According to r2SCAN, Si(111) covered by Gd<sub>5</sub>Si<sub>3</sub> has an areal energy density of the interface of 0.133 J/m².
At the r2SCAN level, Mg on InAs(110) shows an areal energy density of the interface of -0.476 J/m².
According to r2SCAN, CoSi2 on InAlAs2(110) has an areal energy density of the interface of 1.42 J/m².
According to r2SCAN, Ge(001) covered by Hf<sub>5</sub>Ge<sub>3</sub> has an areal energy density of the interface of 0.561 J/m².
According to r2SCAN, InP(110) covered by Y<sub>3</sub>Si<sub>5</sub> has an areal energy density of the interface of -0.0790 J/m².
According to r2SCAN, Cd<sub>2</sub>SeTe(110) covered by NiGe has an areal energy density of the interface of 1.07 J/m².
At the r2SCAN level, AlGaAs<sub>2</sub>(110) covered by Re shows an areal energy density of the interface of 1.78 J/m².
At the r2SCAN level, GaAs(110) covered by Be shows an areal energy density of the interface of 1.73 J/m².